Computed values

1. monoclinic Zn2BeTe3 (space group Cc): r2SCAN, on the structure from HSE06 electronic permittivity in r2SCAN 7.57
2. Mg15CdTe32 (space group R-3): r2SCAN, on the structure from HSEsol electronic permittivity in r2SCAN 8.94